Simulation summary

Ca3Ag4Ge4 [Immm] | r2SCAN | imaginary part of the interband dielectric function at 0.5 eV 47 | imaginary part of the interband dielectric function at 0.75 eV 35 | imaginary part of the interband dielectric function at 1 eV 22 | imaginary part of the interband dielectric function at 1.25 eV 15 | imaginary part of the interband dielectric function at 1.5 eV 9.8 | imaginary part of the interband dielectric function at 2 eV 7.5
Sb2SeS2 [C2/m] | r²SCAN+rVV10 shifted to the HSE06 gap | n(589 nm) at 33° from c 3.43 | index of refraction at 40° to the a-axis for a wavelength of 589 nm 4.30 | refractive index at 589 nm for light polarized along b 4.73
Li2SrGeO4 [P3121] | r2SCAN | DOS effective mass md* of the conduction band 0.52 m_0 | effective density of states for electrons at room temperature 9.5e+18 cm^-3 | energy separation between the two lowest conduction bands 0.65 eV | hole eff. mass 4.4 m_0 | m*_DOS,h 5.9 m_0 | NV (300 K) 3.6e+20 cm^-3
KPaAs2 [R-3m] | HSE06 | calculated smallest direct gap 2.01 eV | calculated band gap including spin-orbit coupling 1.88 eV | calculated minimum direct band gap with spin-orbit coupling 1.97 eV
C10H12AgN3O6 [P-1] | r²SCAN+rVV10 | atomic volume 10 Å³ per atom
Y3NiIn5 [P-62m] | r2SCAN | indium 5p occupation number per atom 2.3 | mean energy of the filled indium 5p states measured from the Fermi level -2.78 eV
Ba2Pd3P3 [Immm] | r2SCAN | atomic volume 21 Å³ per atom
CuAg5Zn2 [Amm2] | r2SCAN | EFG Vzz (Cu) 0.93 ×10²¹ V/m² | electric field gradient asymmetry η at the copper nucleus 0.71 | magnitude of the Cu quadrupole coupling constant 4.94 MHz | highest-frequency Cu NQR line 2.67 MHz
Zr8Ni21 [P-1] | r2SCAN | dNN(Ni–Ni) 2.36 angstrom | shortest Zr–Ni bond length 2.57 angstrom
LaAl3Br12 [P3121] | r²SCAN+rVV10 | ⟨V_Bader⟩(La) 21.1 Å^3 | ⟨V_Bader⟩(Al) 5.3 Å^3 | ⟨V_Bader⟩(Br) 41.3 Å^3
Na3Fe2Se4 [Pnma] | r2SCAN | energy above the convex hull 0.0 meV per atom | cohesion energy 3.45 eV/atom | density 3.89 g/cm3
Pd7Al2Si2 [Imm2] | r2SCAN | imaginary part of the interband dielectric function at 3 eV 13 | imaginary part of the interband dielectric function at 5 eV 6.4